| Crystal | System | Functional | Remark | Electron energy at the peak of the ionization cross section [eV] |
|---|---|---|---|---|
| gaseous SiFClBr2 | name: dibromochlorofluorosilane | binary-encounter-Bethe (BEB) theory on G0W0 levels//ωB97X-D3(BJ) | not checked against measurements | 70 |
| gaseous SnMe3(GeH3) | name: (germyl)trimethyltin | binary-encounter-Bethe (BEB) theory on G0W0 levels//ωB97X-D3(BJ) | not checked against measurements | 62 |
| gaseous BrF4 | name: bromine tetrafluoride | binary-encounter-Bethe (BEB) theory on G0W0 levels//ωB97X-D3(BJ) | not checked against measurements | 110 |
| gaseous MgCl(NH2) | name: amidochloromagnesium | binary-encounter-Bethe (BEB) theory on G0W0 levels//ωB97X-D3(BJ) | not checked against measurements | 65 |